Simulation summary

CsZr2Cl9 (P2/c)
functional: r2SCAN+rVV10
volume: 29 Å³/atom

BiBaSe3 (P212121)
functional: derived from a search for surface states (r2SCAN+rVV10)
remark: may differ on a face or cut of like energy; a narrow gap among heavy atoms, without spin-orbit coupling
share of the crystal's semilocal gap that the face keeps: 58 %

Ta2Sr3O8 (I41/a)
functional: HSE
calculated band gap: 5.8 eV

wurtzite-derived BeSiN2, ion: H, by: interstitial, charge: 0, directions: 1
functional: a learned potential (on structures that it relaxed and DFT didn't)
migration barrier for interstitial H in a neutral cell along the easiest path, by a learned potential: 0.89 eV

OsCo3 (Fm-3m)
functional: r²SCAN
shear modulus: 88 GPa
Young's modulus: 234 GPa

W2Sr3O9 (111) (C2/c)
functional: r²SCAN
surface energy: 0.7 J/m2

Ru5TaSi4 (P4/mmm)
functional: r²SCAN
volume: 13 Å³/atom

Sc2Ge (103) (Pnma)
functional: r²SCAN
work function: 3.4 eV

Cu4Tm3Ge4 (121) (Immm)
functional: the study of adsorption in HSE06 (starting from r2SCAN's structures)
adsorption energy of H by HSE06: -0.438 eV
adsorption energy of CO by HSE06: -0.59 eV
adsorption energy of H less that of CO by HSE06: 0.16 eV

Fe3Pd (Fm-3m), interstitial C
functional: r²SCAN
binding energy of one added C atom: -1.51 eV
volume that one added C atom takes up: 6.8 Å³
change of the cell's net moment with one C atom added: -2.11 μB

NiTaB (P-62m)
functional: r²SCAN
volume: 11 Å³/atom

CaAg2Cd9 (I41/amd)
functional: r²SCAN
density: 8.00 g/cm³
energy above competing phases: 11 meV/atom
cohesive energy: 1.60 eV/atom
states at Fermi level: 0.37 per eV per atom

alpha-W2La2O9 (001), slab: large
functional: the study of adsorption in HSE06 (starting from r2SCAN's structures)
adsorption energy of OH by HSE06: 1.91 eV

chalcopyrite GaCuSe2 (I-42d), neutral Cu vacancy, at the Cu-rich extreme
functional: r2SCAN+rVV10
formation energy: 0.2 eV

LaPd2Ga2 (P4/nmm), (112) surface
functional: r²SCAN
remark: on (112), S next to La, H to La and Pd
barrier to splitting adsorbed H2S in r2SCAN: 0.08 eV
transition-state energy for splitting H2S in r2SCAN: -0.61 eV

ZnMg2O3 (P-3m1)
functional: r²SCAN
formation energy: -2.5 eV/atom

Sn3Cd8HfGe4P16 (I-4)
functional: r2SCANh
formation energy: -0.2 eV/atom

Sn2Y (131) (Cmcm)
functional: GGA-PBEsol
work function: 3.9 eV

IrZrP (Pnma)
functional: r²SCAN
density: 11.32 g/cm³
energy above competing phases: -65 meV/atom
cohesive energy: 6.66 eV/atom
states at Fermi level: 0.13 per eV per atom

GaSiO3 (10-11) (P-31m)
functional: HSE06, as a correction to r2SCAN+rVV10
remark: about 0.7 eV less on a face of like energy
ionisation energy by HSE06: 7.60 eV
electron affinity by HSE06: 2.11 eV

Fe6Ta7 (R-3m)
functional: r²SCAN
calculated band gap: 0.0 eV

L12 MnPt3 (Pm-3m), neutral Pt vacancy, Pt-rich
functional: r²SCAN
formation energy: 1.8 eV

ZnSrGe2 (Cmcm)
functional: r²SCAN
bulk modulus: 57 GPa

hexagonal TaB2
functional: GGA-PBEsol
density: 12.42 g/cm³
energy above competing phases: 33 meV/atom
states at Fermi level: 0.32 per eV per atom
experiment: density 12.6 g/cm³ (AlB2 type, X-ray density)

Sm3SbO7 (Cmcm)
functional: r²SCAN
binding energy of a hydrogen-like donor: 16.73 meV
orbital radius of a hydrogen-like donor: 15.7 Å
static permittivity that screens a point charge: 27.8

LaFe2Si2 (I4/mmm)
functional: GGA-PBEsol
density: 6.48 g/cm³
energy above competing phases: -38 meV/atom
states at Fermi level: 0.59 per eV per atom

Mo3MnB4 (Pm), (11-2) surface
functional: r²SCAN
surface energy: 2.7 J/m2

ThSmN2 (R-3m)
functional: r²SCAN
bulk modulus: 168 GPa

Pb2WO5 (C2/m), (110) surface
functional: r2SCAN+rVV10
remark: about 1.0 eV more on a face of like energy
semilocal electron affinity: 2.40 eV
semilocal ionisation energy: 5.57 eV

ZrKCs2OF5 (I4mm)
functional: r²SCAN
formation energy: -3.4 eV/atom

VCr3O6 (R3)
functional: r2SCAN+U
volume: 10 Å³/atom

Li2C2O4 (P21/c)
functional: HSE
calculated least direct gap: 5.21 eV